TaC (tantalum monocarbide) [P6₃/mmc] | r2SCAN+rVV10 | net magnetization 0.00 μB/atom
Cu(NO3)2 [C2/c] | r²SCAN | calculated min. direct gap 1.68 eV
Al₂Ta₆O₁₁ [P-3m1] | r²SCAN | cell volume per atom 11.7 Å³ per atom
Li₂Mg₅Ge₃ [P3m1] | r²SCAN | incompressibility 51 GPa
Cs2HgSnPo4 [P4/nbm] | r2SCAN+rVV10 | net magnetization 0.00 μB/atom
CsNiICl₂ [P4/mmm] | r2SCAN+U+rVV10 | maximum local magnetic moment 1.62 Bohr magnetons | saturation magnetization 0.00 T | FM stabilisation energy against the most favourable competing order -128 meV per magnetic atom
Pb3Rh2Te3 [R-3] | r2SCAN+rVV10 | net magnetization 0.00 μB/atom
EuTa₄C₂N₃ [P6₃mc] | r²SCAN | cell volume per atom 11.6 Å³ per atom
Mg₂AlSbSe₅ [P3m1] | r²SCAN | mass density 4.47 g/cc | energy relative to competing phases 32 meV/atom | E_coh 3.46 eV/atom
MnPdH3 [C2/c] | r²SCAN | mass density 6.54 g/cc | energy relative to competing phases 192 meV/atom | E_coh 2.89 eV/atom | N(EF) 0.13 per eV per atom
YOs₂ [Fd-3m] | r²SCAN | G 29.6 GPa | tensile modulus 84.9 GPa
Na2Cu5S5 [R3m] | r²SCAN | E_f -0.56 eV/atom